Simulation summary

With DFT-r2SCAN, we obtain for the (11-20) surface plane of rhombohedral Na2ClBr [No. 166] (t_film = 15.9 Å) an electron affinity (EA) of 1.6 eV.
With SevenNet-l3i5 (machine-learned potential), we obtain for the (100) surface plane of monoclinic TaMoGe2Si2 [No. 12] (t_film = 4.1 Å) a surface energy γ of 0.9 J/m2.
With DFT-PBEsol, we obtain for trigonal Au3In2Ga4 [No. 164] a lattice parameter a of 4.431 Å and a unit-cell edge length c of 10.78 Å.
With DFT (LDA), we obtain for an antimony atom occupying a tellurium lattice site (SbTe) (next to 1 Hg and 3 Zn) in trigonal HgZnTe2 [No. 156] (1 of 18 replaced) a calculated energy of the lowest unoccupied state relative to the highest occupied state of 0.000 eV.
With PBE+D3(BJ), we obtain for monoclinic Sb6STe8 [No. 12] a V/N of 31 Å^3/atom.
Calculations on GaAlNP [R3m] with DFT-PBE yield a lattice parameter a of 3.474 Å and a unit-cell edge length c of 17.98 Å.
With DFT-PBEsol, we obtain for YLuSc2O6 [R3] a ΘD (elastic) of 515.1 K.
Calculations on the (11-20) surface plane of rhombohedral Zn2SeTe [No. 160] (t_film = 8.3 Å) with DFT-PBE yield an ionization potential (IP) of 5.4 eV.
With DFT-r2SCAN, we obtain for the (11-20) surface plane of rhombohedral Sc3AlN4 [No. 166] (t_film = 6.2 Å) an ionization potential (IP) of 3.8 eV.
With HSE06@PBE, we obtain for the (0001) surface of hexagonal diamond Si [P63/mmc] (15.8 Å film, hydrogen-capped) an ionization potential (IP) of 4.8 eV.
Calculations on the (010) surface plane of C54 titanium digermanide (t_film = 10.8 Å) with optB88-vdW (remark: doubtful: it includes the strain energy of another functional's geometry) yield a surface energy γ of 1.3 J/m2.
Calculations on a neutral vacancy on the barium sublattice (VBa) in tetragonal barium ditelluride [No. 140] (supercell size: 24 atoms, chemical potential limit: Ba-rich) with PBE+D3(BJ) (remark: doubtful: it includes the strain energy of another functional's geometry) yield a ΔEf of 4.8 eV.